DFT results

Within binary-encounter-Bethe (BEB) theory on Hartree-Fock orbitals with an ωB97M-V threshold, gaseous TeO(OH)2 (name: dihydroxooxotellurium) (remark: not checked against measurements) is found to have a peak total electron-impact ionization cross section of 8.53 Å² and an electron energy at the peak of the ionization cross section of 88 eV.
gaseous Rh(OMe)2 (name: dimethoxorhodium) was studied in binary-encounter-Bethe (BEB) theory on Hartree-Fock orbitals with an ωB97M-V threshold (remark: not checked against measurements; Hartree-Fock's electronic state may differ from DFT's), where its peak total electron-impact ionization cross section equals 13.0 Å² and its electron energy at the peak of the ionization cross section equals 88 eV.
gaseous PF4 (name: phosphorus tetrafluoride) was studied in binary-encounter-Bethe (BEB) theory on Hartree-Fock orbitals with an ωB97M-V threshold (remark: not checked against measurements), where its peak total electron-impact ionization cross section equals 5.97 Å² and its electron energy at the peak of the ionization cross section equals 122 eV.
Within binary-encounter-Bethe (BEB) theory on Hartree-Fock orbitals with an ωB97M-V threshold, gaseous Pd(allyl)H (name: (allyl)hydridopalladium) (remark: not checked against measurements; Hartree-Fock's electronic state may differ from DFT's) is found to have a peak total electron-impact ionization cross section of 13.1 Å² and an electron energy at the peak of the ionization cross section of 78 eV.